Calculated properties

r2SCAN+U shifted to the HSE06 gap predicts that CsUF5 (space group Imma, #74) has a static refractive index n(0) of 1.45, an ε_inf of 2.10, a refractive index n (λ = 589 nm) of 1.46, a long-wavelength Δn of 0.029, a birefringence Δn at 589 nm of 0.029 and a V-number of 66.